Pd1 Sn1 in P63/mmc, (10-10) facet, 10.6 Å film by PET-MAD-S 1.6 (machine-learned potential) → surface energy 0.9 J/m²
As4 In5 P1 in Imm2, (100) facet, 6.4 Å film by HSE06 hybrid DFT → surface energy 0.6 J/m²
Be1 Cd2 Mg1 Te4 in Cm, (010) facet, 4.4 Å film by PET-OMat-S (machine-learned potential) → surface energy 0.2 J/m²
Cu5 Ge1 Pd6 in Cmmm, (010) facet, 18.9 Å film by BEEF-vdW (remark: doubtful: it includes the strain energy of another functional's geometry) → surface energy 1.4 J/m²